Simulation summary

When CH3CHCH(ads) → CH3CCH(ads) + H(ads) on Al-terminated θ-phase CuAl2(001) is calculated with rev-vdW-DF2 (remark: this method missed its lab check), the activation energy from the adsorbed reactant is 1.07 eV. When a Zn atom (bonded to 5 O at 1.98 to 2.30 Å; 2.7 Å from the defect's centre; 0.2 Å into the amorphous InGaZnO4 from the interface) at an O vacancy with added F (charge +1; 2.1 Å into the amorphous SiO2 from the interface) in a stack of amorphous SiO2 on amorphous InGaZnO4 is calculated with PBEsol ΔSCF on HSE06 geometries (remark: atoms' shifts narrowly missed their lab check; one small model of the interface; includes a wider rearrangement of the stack; atoms move off their sites), the ΔE_B(Zn 2p) referenced to the average line position inside the a-InGaZnO4 layer without the defect is 0.49 eV, the Zn 2p ΔBE (initial-state part, ref. mean BE inside a-InGaZnO4 without the defect) is 0.14 eV and the core-hole relaxation contribution to the Zn 2p chemical shift vs. the defect-free a-InGaZnO4 interior average is 0.35 eV. When one impact of a neutral 25 eV Ar atom on NH2/NH-terminated amorphous Si3N4 after structural rearrangement (incident along the normal, aimed at a point 0.1 Å from the middle of the widest gap between the top atoms, on a line that passes 1.87 Å from H 2.1 Å below the top and 0.54 Å from N 3.1 Å below the top, slab at 0 K) is calculated with r2SCAN molecular dynamics (remark: not checked against measurements; one trajectory, not a mean; a learned potential made the glass), the polar emission angle of reflected argon, measured from the target normal is 33 deg and the angle between the incoming and outgoing velocity vectors of the reflected argon is 147 deg. When the reaction Ru(CO)3(tmm·H)* + H2 → RuH(CO)3* + tmm·H2 on amorphous Al2O3 surface with 7.2 OH groups per nm² after Ru(tmm)(CO)3 reacts with O-H* to form O-Ru(CO)3(tmm·H)* (supercell area 1.11 nm², p_gas = 10 Pa) is calculated with transition-state theory on r2SCAN+rVV10 (remark: not checked against measurements; one patch of a glass that a learned potential made; the precursor's own reaction is doubtful; the slab has a lower form), the log10 of the prefactor of the reaction from the adsorbed state in s⁻¹ at 250 °C is 11.3 and the base-10 logarithm of the unimolecular rate constant from the adsorbed state in s⁻¹ at 250 °C is -1.5.